Crystal  Symmetry  System  Theory  Remark  Result  lab value
intermetallic Hf₅AgIn₄  P4/mmm  -  SOGGA  -  density of states N(E) averaged over approximately EF ± 0.2 eV 0.607 states/eV per atom  -
intermetallic MnCoPd₂Ni₂  P2/m  uniaxial strain ε = -1.5% along [010]  PBEsol+DMFT  -  largest local d moment surviving at long times in the paramagnet 3.603 μ_B; maximum instantaneous local moment of a d shell 3.752 μ_B  -
ordered Ga₂Si₁.₅Ge₀.₅O₇  R-3m  -  GGA-PBEsol  -  orientationally averaged effective hole mass (harmonic average) 1.679 m_e; median energy of optical transitions 9.527 eV  -
RhSiS  P21/c  -  SCAN  -  density of states N(E) averaged over approximately EF ± 0.4 eV 0.171 states/eV per atom  -
CaRuO₄ (calcium ruthenium oxide)  I4₁/a  -  LAK  not the ground state  largest local magnetic moment (spin contribution) 1.123 μ_B  -
intermetallic TaTi₅Fe₂  P-4m2  -  GGA-PBEsol  doubtful: the cell is unstable against strain in DFT  elastic tensor component C11 164.6 GPa; elastic tensor component C12 182.8 GPa; elastic tensor component C13 137.6 GPa; elastic tensor component C33 217.2 GPa; elastic tensor component C44 -54.97 GPa  -
intermetallic Fe₄Co₄PtNi  Amm2  at p = 5 GPa  GGA-PBEsol  -  volume 11.0 Å³ per atom  -
Ba3Cu6SiGe2  C2/c  -  r²SCAN  -  density of states N(E) averaged over approximately EF ± 0.4 eV 0.403 states/eV per atom; energy difference ΔE with respect to the C2/m arrangement having 67% dissimilar-atom pairs -0.019 meV atom⁻¹  -
C₃H₁₂GaN  R3m  at p = 8 GPa  HSEsol  -  calculated Eg 6.33 eV  -
Nb₂BiS₆ (niobium bismuth sulfide)  C2/m  -  r²SCAN  -  volume 23.6 Å³ per atom  -
intermetallic NiW₈  I4/mmm  -  MACE-MPA-0 (machine-learned potential)  -  elastic tensor component C44 111.3 GPa; VRH Poisson's ratio 0.360; polycrystalline longitudinal elastic wave velocity vl 4.907 km s⁻¹; transverse wave speed cT in a polycrystalline solid 2.297 km s⁻¹; θD from elastic constants 308.3 K  -
Fe9Ge  C2/m  -  MS0  doubtful: it includes the strain energy of another functional's geometry  E_f -0.08 eV per atom  -
BaFeNiP₂ (barium iron nickel phosphide)  F222  -  BLYP  doubtful: it includes the strain energy of another functional's geometry  E_f -0.73 eV per atom  -
Sc₂Si₄O₁₁  P-1  uniaxial strain ε = -1.6% along [100]  rev-vdW-DF2  -  volume 14.5 Å³ per atom  -
TiCu4Al3  P4/mmm  -  PET-OMat-S (machine-learned potential)  doubtful: it relaxed to a cell whose proportions differ from the given one's by over 8%; without LO-TO splitting  top zone-centre optical mode 313 cm^-1  -
C₅H₅FBrN  P2₁/m  -  rVV10  -  volume 12.1 Å³ per atom  -
NiTiO₃ (nickel titanium oxide)  R32  ordered R32 structure with 88% unlike-atom pairs  r²SCAN  not the ground state  E_f -2.48 eV per atom  NiTiO3 (R-3): formation enthalpy = -287.35 kcal/mol (298 K)
ordered Mo₀.₅W₀.₅IrCo₂  Amm2  -  GGA-PBEsol  -  E_f -0.18 eV per atom  -
ZnTe (zinc telluride)  P6₄22  -  SG4  -  effective mass of electrons 0.06 m_e  ZnTe (cubic (Td), F-43m): electron mass = 0.12 m_e (single crystal)
YPd2Al  P63/mmc  +1% biaxial strain in the (0001) plane  r²SCAN  -  volume 18.9 Å³ per atom  -
MgInAlTe₄ (magnesium indium aluminum telluride)  I-4  -  r²SCAN  -  volume 34.3 Å³ per atom  -
SrPbGeSe4  Ama2  -  HSE  -  calculated direct band gap 2.350 eV; median energy of optical transitions 5.223 eV  -
β-CuCNS  R3m  -  M11-L  -  orientationally averaged effective hole mass (harmonic average) 0.797 m_e  -
Mg₃Au₂Hg₂Sb₄ (magnesium gold mercury antimonide)  P-3m1  -  PET-OMAD-S (machine-learned potential)  -  E_f -0.17 eV per atom  -